[r²SCAN+D4] TiSe5 (space group Cmcm): visible light transmission (VLT) at 10 nm film thickness = 38 %, width of the spectral range with hyperbolic behavior = 0.00 eV, chroma √(a*² + b*²) = 9, CIELAB L* = 73, CIE a* = 3, b* value = 8